Computed values

Within rev-vdW-DF2//r²SCAN+rVV10, the reaction Ga(hfac)* + 2 F* → Ga vacancy + GaF2(hfac)(g) at a top Ga atom (originally bonded to 3 F and 2 O) on fluorinated β-Ga₂O₃(010) with 11.6×10¹⁴ F/cm² (simulation cell with a 1.37 nm² cross-section parallel to the surface) (remark: not checked against measurements; a state may be metastable; the surface is metastable, as it has a lower form) is found to have a desorption energy of the etch product of 3.73 eV.
Within DD-RSH-CAM, a B-on-O substitution (B_O) in tetragonal perovskite BaTiO₃ (at the 1b Wyckoff position with 2 Ti nearest neighbours, average distance 2.05 Å) (remark: the perfect host is probably unstable at 0 K; this charge state isn't settled) is found to have a distance from the B atom to its nearest neighbour, Ti (charge -3) of 1.97 Å and a displacement of the B atom from the lattice site (charge -3) of 0.14 Å.
Within r²SCAN (VASP), As-site S at the (111) ISF in InAs (F4̄3m) (charge state +1) (remark: not checked against measurements; uncertain by about 0.005 eV from the potential step across the fault) is found to have a segregation energy (on the site nearest the fault plane, negative if bound, from the side of the polar fault on which the guest's energy is lower) of -0.002 eV and a segregation energy (on the lowest site near the fault, negative if bound, from the side of the polar fault on which the guest's energy is lower) of -0.009 eV.
Within rev-vdW-DF2, the reaction CNH₂* → NH₂* + C* on Si-terminated C54-TiSi₂(111) (remark: this method missed its lab check) is found to have an activation barrier from the adsorbed reactant of 0.53 eV.
the reaction Ti(N(CH3)2)2N* → Ti(N(CH3)2)N* + N(CH3)2* on N/Ti-terminated TiN(100) was studied in optB88-vdW//rev-vdW-DF2 (remark: this method puts whole depositions too far uphill), where its reaction energy (each species adsorbed separately) equals 1.56 eV.
Within B2GP-PLYP-D3(BJ)//ωB97X-D3(BJ), the gas-phase dissociative electron attachment e⁻ + BFI → BI⁻ + F (remark: not checked against measurements) is found to have a thermochemical threshold energy at 0 K of 5.14 eV.
Within r²SCAN+rVV10, 3-atom Ru nucleus on a W(110) substrate (most stable 3D or vertical isomer) is found to have a shortest Ru-Ru distance within the cluster of 2.38 Å, a shortest distance to a surface W atom of 2.44 Å, a net Bader charge on the cluster of -0.99 e, a net Hirshfeld spin moment on the cluster of 2.8 μB and an adhesion energy against the free cluster frozen in this shape (positive if bound) of 10.11 eV.
the gas-phase dissociation Hf(NMe2)3(OEt)⁺ → Hf(NMe2)2(OEt) + NMe2⁺ was studied in ωB97M-V//ωB97X-D3(BJ) (remark: not checked against measurements; a ground state's spin is unsure; the ion is taken intact, though it has a lower isomer), where its dissociation energy at 0 K equals 5.93 eV.
An In atom (bonded to 5 O; 3.87 Å from the defect) at an O vacancy holding one H (charge +1; as H on metal; the missing O was bonded to 2 In and 2 Zn; nearest metals Zn at 1.8 Å, Zn at 1.9 Å, In at 2.0 Å, In at 2.6 Å and In at 3.7 Å) in non-crystalline In–Ga–Zn oxide with [In]:[Ga]:[Zn] = 4:2:3 was studied in HSE06 on r²SCAN geometries (remark: such values missed their lab check, which had only other elements; a learned potential made the glass), where its quadrupole coupling C_Q of ¹¹⁵In equals 226 MHz.
Within DD-r²SCAN, the Nb-vacancy pair (Nb_Hf–V_O) in baddeleyite-type HfO₂ (O sublattice position coordinated by 3 Hf atoms, mean separation 2.08 Å, total spin magnetization 1 μB (charge state +2), 0 μB (charge state +1)) (remark: a lower electronic state was found; such barriers missed their lab check, and real ones can be far lower) is found to have a classical capture barrier from the configuration-coordinate curves (electron capture at charge +2) of 0.59 eV and a Marcus capture barrier (electron capture at charge +2) of 0.53 eV.
Within r2SCAN meta-GGA, an O atom (bonded to 2 Ga and 1 Zn; 3.57 Å from the defect) at interstitial H (charge +1; as a hydroxyl; nearest metals Zn at 2.4 Å, Zn at 2.5 Å, In at 2.6 Å, Ga at 2.9 Å and In at 3.0 Å) in amorphous InGaZnO₄ cooled from the melt at 3 K/ps (remark: such values missed their lab check; a learned potential made the glass; includes a lasting rearrangement of the glass) is found to have a quadrupole coupling C_Q of ¹⁷O of 4.21 MHz and a field-gradient asymmetry η of 0.42.
Within RPBE, O diffusion along the coincidence interface of Mo(110) with Ti-terminated TiN(111) (matched at 14:13 surface cells, rotated by 0.8°, TiN strained by 0.2% and -2.7%) (remark: the same calculation in r2SCAN missed its lab check; an idealized interface) is found to have an activation energy including any defect formation (along [-111]) of 1.55 eV and an activation energy including any defect formation (along [1-12]) of 1.55 eV.